Computed values

| Formula | System | Theory | Remark | Removal energy (at the easiest site found, with any ligands taken from the surface) [eV] |
|---|---|---|---|---|
| diamond(111), with one H on each top C atom, after replacing 4.6 H per nm² by F | removal of one surface atom as CF4(g), 0.88 nm² cell | RPBE//r2SCAN+rVV10 | not checked against measurements; an upper bound; its electronic state is in doubt | 8.93 |